* SiO2(101) (α-cristobalite, 4.9 single silanols/nm²), band of the antisymmetric Si-Cl stretch of Cl bonded to Si (2 modes per cell) at the reacting site after the step O-SiMe3* + SiCl4 → O-SiCl3* + SiMe3Cl (earlier: SiMe3(NMe2) binds at O-H and loses NMe2 as HNMe2), 1.6 nm² surface cell: HSE06-D3(BJ) (remark: the product may have lower forms) average bond length for the stretching mode 2.022 angstrom